{"compound": "Zr6Co3RuSn6", "space_group": "P-6, #174", "method": "DFT-PBEsol", "formation energy [eV/atom]": -0.50}
{"compound": "Rh4Ni2In2BC", "space_group": "I4/mmm, #139", "method": "DFT-r2SCAN", "formation energy [eV/atom]": -0.28}
{"compound": "WMo2Se3Te3", "space_group": "Cm, #8", "method": "r2SCAN+rVV10", "remark": "doubtful: it includes the strain energy of another functional's geometry", "formation energy [eV/atom]": -0.44}
{"compound": "ordered Mg0.4Cd0.2Zn0.4Se", "space_group": "R3m, #160", "method": "DFT-PBEsol", "formation energy [eV/atom]": -0.85}
{"compound": "orthorhombic lanthanum indate", "space_group": "Pnma, #62", "method": "MACE-MPA-0 (machine-learned potential)", "formation energy [eV/atom]": -2.68}
{"compound": "PdNb2Te6", "space_group": "C2/m, #12", "method": "rev-vdW-DF2", "remark": "doubtful: it includes the strain energy of another functional's geometry", "formation energy [eV/atom]": -0.34}
{"compound": "LiCu2Si", "space_group": "Fm-3m", "method": "DFT-PBEsol", "formation energy [eV/atom]": -0.25}
{"compound": "Sc4IrCuAuIn", "space_group": "P2/m, #10", "method": "vdW-DF2", "remark": "doubtful: it includes the strain energy of another functional's geometry", "formation energy [eV/atom]": -0.64}
{"compound": "Ca2IrRhSi2", "space_group": "P2_1/m, #11", "method": "DFT-PBEsol", "formation energy [eV/atom]": -0.85}
{"compound": "Ca4AgAu3Pb8", "space_group": "I-42m, #121", "method": "DFT-r2SCAN", "formation energy [eV/atom]": -0.43}
{"compound": "Na3LiWO5", "space_group": "P-1, #2", "method": "DFT-HSE06", "formation energy [eV/atom]": -2.06}
{"compound": "Mn8FeNi3As4", "space_group": "P-43m, #215", "method": "DFT-PBEsol", "formation energy [eV/atom]": -0.06}
{"compound": "URuB4", "space_group": "Cmmm, #65", "method": "SevenNet-0 (machine-learned potential)", "formation energy [eV/atom]": -0.58}
{"compound": "MgHfSn2", "space_group": "R-3m", "method": "MS-PBEl", "remark": "doubtful: it includes the strain energy of another functional's geometry", "formation energy [eV/atom]": -0.22}
{"compound": "TiAu4", "space_group": "I4/m, #87", "method": "DFT-r2SCAN", "formation energy [eV/atom]": -0.31}
{"compound": "Hf3Ag", "space_group": "Pm-3n, #223", "method": "r2SCAN+SOC", "remark": "doubtful: it includes the strain energy of another functional's geometry", "formation energy [eV/atom]": 0.08}
{"compound": "Bi3As5Se12", "space_group": "Pm", "method": "DFT-PBEsol", "formation energy [eV/atom]": -0.17}
{"compound": "WCo5Al4", "space_group": "P4/mmm", "method": "DFT-r2SCAN", "formation energy [eV/atom]": -0.39}
{"compound": "NiPt7Cu", "space_group": "Imm2, #44", "method": "DFT-r2SCAN", "formation energy [eV/atom]": -0.05}
{"compound": "In2S5", "space_group": "C2/m, #12", "method": "rev-vdW-DF2", "formation energy [eV/atom]": -0.34}
{"compound": "Rb2NaRhCl6", "space_group": "P-3m1", "method": "SG4", "formation energy [eV/atom]": -1.40}
{"compound": "Ca4Mg", "space_group": "I4/m, #87", "method": "r2SCAN+rVV10", "formation energy [eV/atom]": -0.01}
{"compound": "Ga10AlInSb8As4", "space_group": "P1", "method": "DFT-r2SCAN", "formation energy [eV/atom]": -0.28}
{"compound": "Ca3Cu2O4Br2", "space_group": "I4/mmm, #139", "system": "2D form, 1 monolayer", "method": "DFT (LDA)", "remark": "doubtful: it includes the strain energy of another functional's geometry", "formation energy [eV/atom]": -2.23}